Computed values

crystal; space group; case; method; remark; surface energy [J/m²]; measured
yttrium oxide bromide; P4/nmm, #129; (0 0 1) slab; r2SCAN+D4; -; 0.11; -
Cs2Ba8Pt3Au7; Amm2, #38; (0 0 1) slab; GGA-PBE; -; 0.04; -
lutetium monogermanide; Cmcm, #63; (0 0 1) slab; GGA-PBE; -; 1.11; -
MoPt; Pmma, #51; (0 1 1) slab; r2SCAN+rVV10; -; 3.01; -
Ba2Ir; I4/mcm, #140; (1 1 2) slab; GGA-PBE; perhaps lowered by a distortion; 0.25; -
NiPtGe; P4/nmm, #129; (1 1 1) slab, no spin; r2SCAN meta-GGA; -; 1.29; -
Pt2PdGa; P4/mmm, #123; (1 1 0) slab; r2SCAN meta-GGA; -; 1.70; -
rock-salt VC; Fm-3m; (100) surface; r2SCAN+rVV10; -; 1.68; VC (Fm-3m): mean surface energy 1.35 J/m²
NaHf4P5; C2/m, #12; (1 0 1) slab; r2SCAN meta-GGA; -; 0.73; -
Sr12O11; P4/mmm; (111) surface; r2SCAN+rVV10; -; 0.66; -
Sr2PdO3; Immm, #71; (0 0 1) slab; r2SCAN meta-GGA; -; 0.73; -
BaPtGe; P213, #198; (2 1 0) slab; r2SCAN+rVV10; -; 1.05; -
SrRh2; P63/mmc, #194; (10-10) slab; r2SCAN meta-GGA; -; 1.17; -
Pa2N2Te; P-3m1, #164; (01-11) slab; r2SCAN+rVV10; -; 1.04; -
ScPS4; P-1; (01-1) surface; r2SCAN+rVV10; -; 0.21; -
Ir5Ga4Sn; P4/mmm, #123; (0 0 1) slab, another cut; r2SCAN meta-GGA; -; 1.33; -
LiAlSnSe4; I-4, #82; (1 1 0) slab; r2SCAN+rVV10; -; 0.60; -
Sr3SbBO3; P63/mmc, #194; (0001) slab; r2SCAN+rVV10; may be polar; 1.15; -
CaLa2Cu3Si3; P-6m2, #187; (0001) slab; r2SCAN meta-GGA; -; 1.13; -
ThGa2; I41/amd; (105) surface; GGA-PBE; -; 1.22; -
spinel Y2CdS4; Fd-3m; (100) surface, another cut; r2SCAN+rVV10; may be polar; 0.90; -
D022 NbNi3; -; (0 0 1) slab, no spin; r2SCAN+rVV10; -; 2.94; -
AcRhSi3; I4mm, #107; (1 1 0) slab; r2SCAN meta-GGA; -; 1.16; -
InSnAsO6; P312; (10-12) surface; r2SCAN+rVV10; may be polar; 1.32; -